Computed values

Crystal & Symmetry & Functional & Result \\
\hline
I₃InRb & P1̄ & r2SCAN+rVV10 shifted to the HSE06 gap & static refractive index n(0) 1.99; optical permittivity ε_opt 3.97; refractive index at a wavelength of 589 nm 2.11; birefringence in the long-wavelength limit 0.030; Δn(589 nm) 0.088; Abbe number (νd) 9.7 \\
GeSb₃ & R3̄m & r2SCAN+rVV10 & G 12.3 GPa; elastic modulus (E) 33.3 GPa; Poisson ratio (ν) 0.35; density 6.41 g/cm³; bulk modulus under hydrostatic loading 32.9 GPa; A^U 6.3 \\
Ca₂IrRh₃Sn₄ & P4̄m2 & r2SCAN meta-GGA & D(EF) 0.49 per eV per atom \\
Tl9BiTe6 & I4/m & r2SCAN+rVV10 & volume per atom 32.4 A^3/atom \\